Computed values

| Compound | Case | Functional | Remark | Result |
|---|---|---|---|---|
| bare monoclinic ZrO2(001) | ordered monolayer of the amine C12H27N (R-NH2 → RNH2*, R = dodecyl) | optB88-vdW on rev-vdW-DF2 geometries | this kind of calculation missed its lab check; at one density or more, includes a rearrangement of the surface | more stable of the coverages 2.48 and 3.73 by energy per molecule 3.73 molecules/nm² |
| bare AlN(10-10) surface | ordered monolayer of the carboxylic acid C12H22O2 (R-COOH → RCOO* + H*, R = undec-10-enyl, H* on a surface anion) | rev-vdW-DF2 | this kind of calculation missed its lab check | coverage Γ of lowest E per molecule (tested at 2.59, 3.24 and 4.32) 3.24 molecules/nm² |
| bare Ru(0001) substrate | ordered monolayer of the phosphonic acid C18H39O3P (R-PO(OH)2 → RPO3* + H2, R = octadecyl) | rev-vdW-DF2 | this kind of calculation missed its lab check | coverage Γ of lowest E per molecule (tested at 3.17, 3.97 and 4.54) 4.54 molecules/nm² |
| bare hexagonal La2O3(0001) | ordered monolayer of the sulfonic acid C4H10O3S (R-SO3H → RSO3* + H*, R = butyl, H* on a surface anion) | r2SCAN+rVV10 on rev-vdW-DF2 geometries | this kind of calculation missed its lab check; at one density or more, includes a rearrangement of the surface | coverage Γ of lowest E per molecule (tested at 2.99, 3.74 and 4.99) 3.74 molecules/nm² |